{"formula": "MgO", "sg": "Fm-3m", "case": "Ca on Mg's site, neutral, 1e20 defects/cm³", "xc": "HSE06 (partly with r2SCAN force constants) + T-matrix and Boltzmann transport", "remark": "the same calculation in r2SCAN missed its lab check", "mean defect-induced phonon scattering rate at 2 THz [ns⁻¹]": 0.10, "mean defect-induced phonon scattering rate at 3 THz [ns⁻¹]": 0.46, "mean defect-induced phonon scattering rate at 4 THz [ns⁻¹]": 1.6, "mean defect-induced phonon scattering rate at 6 THz [ns⁻¹]": 16, "mean defect-induced phonon scattering rate at 8 THz [ns⁻¹]": 69, "mean defect-induced phonon scattering rate at 12 THz [ns⁻¹]": 130}
{"formula": "one Mn atom on free-standing pristine monolayer 1T-SnS2", "case": "at the transition state for passing through", "xc": "r2SCAN+rVV10", "out-of-plane distance from the centre plane of the sheet [Å]": 0.12, "electrons lost by Mn according to Bader charge analysis [e]": 0.85, "Hirshfeld-partitioned spin magnetization on Mn [μB]": 3.53, "net magnetic moment (spin) [μB]": 3, "minimum Mn–S distance [Å]": 2.19, "minimum Mn–Sn distance [Å]": 2.52}
{"formula": "one H2O molecule on free-standing monolayer h-BN with a divacancy", "case": "in its physisorption well", "xc": "HSE06-D3(BJ) on r2SCAN+rVV10 geometries", "remark": "the molecule can also react with the sheet", "computed Γ-point energy gap Eg in a supercell with 70 sheet atoms [eV]": 3.17}
{"formula": "zinc blende boron phosphide", "case": "B-site Cr, neutral, 3 unpaired electrons", "xc": "PBEsol (partly with r2SCAN force constants) + T-matrix", "remark": "not checked against measurements; leaves out scattering by the defect's spin or reorientation; rough, as its electronic state depends on the k-points; sensitive to a small gap between the defect's levels", "ν_res for phonon scattering [THz]": 2.0}